In the lab, VMoO5 (P4/n) shows a = 6.608, c = 4.265 Å. According to HSE06+D3, VMoO5 (P4/n) has an a-axis lattice constant of 6.611 Å and a c-axis length of 4.445 Å.
According to DFT-LDA, a FePt2(001) slab (I4/mmm) (22.6 Å thin film) (remark: doubtful: it includes the strain energy of another functional's geometry) has a surface energy γ of 2.25 J/m^2.